PBEsol+DMFT run on bcc Fe [Im-3m], Ta substituting for Fe, 6.25% Ta finished: largest lasting moment of a d shell in the paramagnet = 2.056 μB, largest instantaneous moment of a d shell = 2.491 μB
PBEsol+DMFT run on Al3Au2PtTi2Hf [Amm2, #38] finished: largest lasting moment of a d shell in the paramagnet = 0.149 μB, largest instantaneous moment of a d shell = 1.626 μB, mass enhancement of the quasiparticles = 1.144
PBEsol+DMFT run on Co3FeB4 [Pm, #6] finished: largest lasting moment of a d shell in the paramagnet = 0.632 μB, largest instantaneous moment of a d shell = 1.800 μB
PBEsol+DMFT run on CrTiHfN3 [P3m1], neutral Cr vacancy, 24-atom cell (remark: not the ground state) finished: largest lasting moment of a d shell in the paramagnet = 2.210 μB, largest instantaneous moment of a d shell = 2.632 μB
PBEsol+DMFT run on CuNi6Ru [P4/mmm, #123] finished: largest lasting moment of a d shell in the paramagnet = 0.355 μB, largest instantaneous moment of a d shell = 1.558 μB
PBEsol+DMFT run on Al4NiRh5 [P4/mmm, #123] finished: largest lasting moment of a d shell in the paramagnet = 0.685 μB, largest instantaneous moment of a d shell = 1.160 μB
PBEsol+DMFT run on Al6FeSi2 [P-62m, #189], (10-10) surface, 17.3 Å thick film finished: largest lasting moment of a d shell in the paramagnet = 0.236 μB, largest instantaneous moment of a d shell = 1.611 μB, mass enhancement of the quasiparticles = 1.145
PBEsol+DMFT run on CuFe3Sb12 [R-3, #148] finished: largest lasting moment of a d shell in the paramagnet = 0.469 μB, largest instantaneous moment of a d shell = 1.697 μB
PBEsol+DMFT run on Zr3Mn2S8 [C2/m, #12] finished: largest lasting moment of a d shell in the paramagnet = 4.746 μB, largest instantaneous moment of a d shell = 4.774 μB
PBEsol+DMFT run on SrB2MnO6 [R-3, #148] finished: largest lasting moment of a d shell in the paramagnet = 2.985 μB, largest instantaneous moment of a d shell = 3.178 μB
PBEsol+DMFT run on Nb4N5 [I4/m, #87] finished: largest lasting moment of a d shell in the paramagnet = 0.031 μB, largest instantaneous moment of a d shell = 1.552 μB
PBEsol+DMFT run on SnCaO3 [R-3, #148], Nb replacing Sn, substituted fraction x = 1/8 finished: largest lasting moment of a d shell in the paramagnet = 0.854 μB, largest instantaneous moment of a d shell = 1.469 μB
PBEsol+DMFT run on NiPSe3 [R-3, #148], atomically thin sheet, 1 monolayer (remark: not the ground state) finished: largest lasting moment of a d shell in the paramagnet = 1.805 μB, largest instantaneous moment of a d shell = 1.870 μB
PBEsol+DMFT run on wurtzite GaP [P63mc], Nb substituting for Ga, 1 in 18 finished: largest lasting moment of a d shell in the paramagnet = 1.709 μB, largest instantaneous moment of a d shell = 2.226 μB
PBEsol+DMFT run on D019 SnFe3 [P6_3/mmc, #194] finished: largest lasting moment of a d shell in the paramagnet = 1.881 μB, largest instantaneous moment of a d shell = 2.379 μB
PBEsol+DMFT run on Bi2Pt7CaP2 [I4/mmm, #139], Ni replacing Pt (12-fold site), substituted fraction x = 1/14 finished: largest lasting moment of a d shell in the paramagnet = 0.210 μB, largest instantaneous moment of a d shell = 0.941 μB
PBEsol+DMFT run on Ga2Co3Fe [P4/mmm, #123], (110) surface, 8.0 Å thick film finished: largest lasting moment of a d shell in the paramagnet = 2.638 μB, largest instantaneous moment of a d shell = 2.832 μB
PBEsol+DMFT run on TiMnSc2O6 [R3, #146], Cr replacing Mn, substituted fraction x = 1/4 finished: largest lasting moment of a d shell in the paramagnet = 4.784 μB, largest instantaneous moment of a d shell = 4.806 μB
PBEsol+DMFT run on ReMo2TaSe8 [Pmm2, #25] finished: largest lasting moment of a d shell in the paramagnet = 0.149 μB, largest instantaneous moment of a d shell = 1.766 μB
PBEsol+DMFT run on Pd5CrTe [P4/mmm, #123] (remark: not the ground state) finished: largest lasting moment of a d shell in the paramagnet = 4.523 μB, largest instantaneous moment of a d shell = 4.584 μB
PBEsol+DMFT run on Fe4Y3B4C3 [I4/mmm, #139], F replacing B (site 1 of 2), 12.5% F substitution finished: largest lasting moment of a d shell in the paramagnet = 1.851 μB, largest instantaneous moment of a d shell = 2.368 μB
PBEsol+DMFT run on Hf2NbCr2N5 [R3m], B substituting for N (next to 3 Hf and 3 Nb), 1 in 20 finished: largest lasting moment of a d shell in the paramagnet = 2.739 μB, largest instantaneous moment of a d shell = 2.994 μB
PBEsol+DMFT run on Al3Rh2 [P-3m1, #164] finished: largest lasting moment of a d shell in the paramagnet = 0.000 μB, largest instantaneous moment of a d shell = 1.095 μB, mass enhancement of the quasiparticles = 1.043
PBEsol+DMFT run on rock salt InSe [Fm-3m, #225], vanadium replacing In, 12.5% V substitution finished: largest lasting moment of a d shell in the paramagnet = 2.816 μB, largest instantaneous moment of a d shell = 3.003 μB